First-principles data

compound & space group & system & method & remark & solution energy at the highest saddle point, relative to bulk Cr [eV] \\
\hline
Ta & P4_2/mnm, no. 136 & Cr interstitial migration & RPBE on r2SCAN geometries & not checked against measurements & 3.61 \\